Simulation summary

## (11-20) NiRu surface (R-3m, rhombohedral), 7.9 Å thick film
PBE results
D(E) averaged from about 0.2 eV below to about 0.2 eV above EF: 1.872 states/eV per atom

## HfTiSi4 (F222), (110) surface, 8.4 Å film
PBEsol results
D(E) averaged from about 0.2 eV below to about 0.2 eV above EF: 0.588 states/eV per atom

## HfSnSe4 (P2/m, monoclinic), 2D sheet, thickness 1 layer
LDA results
D(E) averaged from about 0.2 eV below to about 0.2 eV above EF: 0.207 states/eV per atom

## WP (I41md)
PBEsol results
D(E) averaged from about 0.2 eV below to about 0.2 eV above EF: 0.527 states/eV per atom
mean Fermi speed: 4.821 10⁵ m/s